Computed values

Ag2BiAlS4 [Pmn21], P substituting for S (site 1 of 3), 12.5% P | r2SCAN | unit cell dimension a 8.081 Å | unit cell dimension b 7.294 Å | cell length c 6.566 Å | average bond length at the dopant site (4 nearest neighbors) 2.457 Å | volume change per atom 1.356 %
Cd₃HgSe₄ (cadmium mercury selenide) [No. 6], In_Cd center (site 1 of 3), 1 of 12 replaced | r2SCAN | unit cell dimension a 7.063 Å | unit cell dimension b 4.388 Å | cell length c 7.574 Å | average bond length at the dopant site (4 nearest neighbors) 2.657 Å | volume change per atom 1.035 %